Task: estimate the vdW-DF-C09 result for yttrium scandium indium nitride (YSc2In2N5) (I4mm, No. 107).
Answer: formation energy from the elements -1.42 eV per atom

Q: What does DFT-PBEsol give for hafnium titanium nitride (Hf2TiN3) (I4/mmm, No. 139)?
A: The formation energy from the elements is -1.94 eV per atom.

Task: estimate the DFT-PBEsol result for CrTeMo2O12 (I4mm, No. 107) (remark: doubtful: it includes the strain energy of another functional's geometry).
Answer: formation energy from the elements -1.31 eV per atom

Q: What does DFT (LDA) give for L12 AuCu3?
A: The formation energy from the elements is -0.04 eV per atom.
In the lab, AuCu3 (Pm-3m) shows a formation enthalpy of -0.0694 eV/atom (L12).

Q: What does PET-OMat-S (machine-learned potential) give for ZrSi3C2Ge2 (R3m, No. 160) (remark: doubtful: it includes the strain energy of another functional's geometry)?
A: The formation energy from the elements is 0.11 eV per atom.

Q: What does DFT (LDA) give for Mo2Re2S3Te5 (Pm, No. 6) (remark: doubtful: it includes the strain energy of another functional's geometry)?
A: The formation energy from the elements is -0.38 eV per atom.

Task: estimate the PET-MAD-S 1.6 (machine-learned potential) result for potassium platinum palladium fluoride (K4PtPdF12) (R-3m, No. 166).
Answer: formation energy from the elements -2.37 eV per atom

Q: What does MACE-MPA-0 (machine-learned potential) give for vanadium titanium nitride (VTiN2) (P-3m1, No. 164)?
A: The formation energy from the elements is -1.25 eV per atom.

Q: What does DFT-PBE give for HfVP (Pnma)?
A: The formation energy from the elements is -1.08 eV per atom.

Q: What does DFT-PBE give for Zr2Se3Te (P-3m1, No. 164) (remark: doubtful: it includes the strain energy of another functional's geometry)?
A: The formation energy from the elements is -1.25 eV per atom.

Q: What does PET-OMAD-S (machine-learned potential) give for indium aluminum antimonide (InAlSb2) (R3m, No. 160)?
A: The formation energy from the elements is -0.08 eV per atom.

Q: What does DFT-PBE give for a two-dimensional crystal of BiSbS3?
A: The formation energy from the elements is -0.27 eV per atom.

Task: estimate the r2SCAN+rVV10 result for ReTiS2Se2 (P3m1, No. 156) (remark: doubtful: it includes the strain energy of another functional's geometry).
Answer: formation energy from the elements -0.79 eV per atom

Task: estimate the DFT-PBE result for yttrium scandium indium nitride (YSc6InN8) (Cmmm, No. 65).
Answer: formation energy from the elements -1.57 eV per atom

Task: estimate the SevenNet-l3i5 (machine-learned potential) result for Al3NAs2 (I-4m2, No. 119) (remark: doubtful: it relaxed to a cell whose proportions differ from the given one's by over 8%).
Answer: formation energy from the elements -0.52 eV per atom

Task: estimate the SevenNet-l3i5 (machine-learned potential) result for Zr2NO (R-3m, No. 166).
Answer: formation energy from the elements -2.09 eV per atom

Task: estimate the DFT (r2SCAN) result for TaNF (Cmmm, No. 65) (remark: doubtful: it includes the strain energy of another functional's geometry).
Answer: formation energy from the elements -1.66 eV per atom

Q: What does DFT (r2SCAN) give for monteponite (cadmium monoxide) (remark: doubtful: it includes the strain energy of another functional's geometry)?
A: The formation energy from the elements is -1.26 eV per atom.
In experiments on it, the formation enthalpy is -254.6 kJ/mol (cubic, 293 K).

Q: What does DFT (LDA) give for orthorhombic tridymite (silicon(IV) oxide) (C222_1, No. 20)?
A: The formation energy from the elements is -3.14 eV per atom.
Experimentally, SiO2 (α-quartz, P3121) has a formation enthalpy of -911 kJ/mol (298 K).

Q: What does DFT (LDA) give for tantalum niobium phosphide (TaNbP2) (Imm2, No. 44)?
A: The formation energy from the elements is -1.08 eV per atom.

Q: What does PET-MAD-S 1.6 (machine-learned potential) give for PtPdSi (Amm2)?
A: The formation energy from the elements is -0.70 eV per atom.

Q: What does PET-OMat-S (machine-learned potential) give for Nb8Ni2SnSi (P422)?
A: The formation energy from the elements is -0.16 eV per atom.

Q: What does DFT (r2SCAN) give for a sheet of MoReS4 (remark: doubtful: it includes the strain energy of another functional's geometry)?
A: The formation energy from the elements is -0.65 eV per atom.

Task: estimate the DFT-PBE result for MoCr4CAs4 (P3m1, No. 156).
Answer: formation energy from the elements 0.02 eV per atom

Q: What does DFT-PBE give for Al4InAs3Sb2 (R3m, No. 160) (remark: doubtful: it includes the strain energy of another functional's geometry)?
A: The formation energy from the elements is -0.29 eV per atom.

Q: What does WC give for barium palladium phosphide (BaPd2P2) (P4/mmm, No. 123) (remark: doubtful: it includes the strain energy of another functional's geometry)?
A: The formation energy from the elements is -0.83 eV per atom.

Q: What does DFT-PBE give for Mg8S7Se (P3m1, No. 156) (remark: doubtful: it includes the strain energy of another functional's geometry)?
A: The formation energy from the elements is -1.39 eV per atom.

Task: estimate the DFT (LDA) result for ZnN2H4Se (P2_1, No. 4) (remark: doubtful: it includes the strain energy of another functional's geometry).
Answer: formation energy from the elements -0.45 eV per atom

Q: What does PBE+D3(BJ) give for zinc telluride (ZnTe) (R3m, No. 160)?
A: The formation energy from the elements is -0.38 eV per atom.
When ZnTe (F-43m) is measured, the formation enthalpy is -28.1 kcal/mol, or -0.609 eV/atom (298 K).

Q: What does PET-OMat-S (machine-learned potential) give for Cu3Au-type NiPt3 (remark: not the ground state)?
A: The formation energy from the elements is -0.07 eV per atom.

Q: What does DFT-PBE give for the Au-Ag-Pd-In compound AuAgPd2In2 (P-6m2, No. 187)?
A: The formation energy from the elements is -0.25 eV per atom.

Task: estimate the MACE-MPA-0 (machine-learned potential) result for chromium cobalt germanide (Cr3Co3Ge2) (P-6m2, No. 187).
Answer: formation energy from the elements -0.01 eV per atom